Crystal, Space group, Functional, Result
SrRh2As2, P4/nmm, r2SCAN, 450 nm reflectance 42 %; 550 nm reflectance 47 %; 633 nm reflectance 51 %; 650 nm reflectance 53 %
Ba5SrAu5, C2/m, r2SCAN, 5p orbital population per Ba atom (occupied states) 6.0; occupied Ba 5p band center relative to the Fermi level -14.40 eV; 5d orbital population per Au atom (occupied states) 9.9; occupied Au 5d band center relative to the Fermi level -4.78 eV
K₂AgUCl₈, "P2/m, monoclinic", r2SCAN+U, "effective mass of holes at an angle of 3° to [101] 2.6 m0; m*h,b 8.5 m0; effective mass of holes at an angle of 5° to [101̄] 45 m0"
BaInSn, "Imm2, orthorhombic", r2SCAN, N(EF) 0.13 per eV per atom
(NH₄)₂MnF₆, "P6₃mc, hexagonal", r2SCAN+U+rVV10, energy above hull (E_hull) 31 meV per atom; crystallographic density Dx 2.55 g/cm3
Ba₂Lu₂O₅, "Ima2, orthorhombic", r2SCAN + spin-orbit coupling, spin-orbit-induced spin splitting in the valence band 2 meV; VB spin-splitting coefficient α 0.08 eV Å; spin splitting ΔCB 0.00 meV
Y₅CoAg₂, "Pbam, orthorhombic", r2SCAN, absorption cross section per unit volume of a small sphere in water from 400 to 700 nm 23 μm²/μm³; absorption cross section per unit volume of a small sphere in water from 700 to 1350 nm 6.0 μm²/μm³
Mg₄RhAu₂, "R3̄m, rhombohedral", r2SCAN, first-neighbor distance r(Mg–Au) 2.72 Å; first-neighbor distance r(Mg–Rh) 2.75 Å
BaMn6O12, C2/m, r2SCAN+U, magnetic moment 0.0 μB/atom
ordered Ba₀.₅Ca₀.₅AgP, "P3̄m1, trigonal", r2SCAN, in-plane (ab) electron effective mass 0.62 m0; electron effective mass along [001] 0.84 m0
ZnAlAsS, R3m, r2SCAN, absolute value of the nuclear quadrupole coupling constant of aluminum 4.92 MHz; highest-frequency Al NQR line 1.48 MHz; arsenic electric field gradient (Vzz) 2.21 ×10²¹ V/m²; η of the EFG at As 0.00; absolute value of the nuclear quadrupole coupling constant of arsenic 16.6 MHz; highest-frequency As NQR line 8.30 MHz
Rb₂CmCl₅, "Pnma, orthorhombic", r2SCAN+rVV10, dNN(Cm–Cl) 2.72 Å; first-neighbor distance r(Rb–Cl) 3.22 Å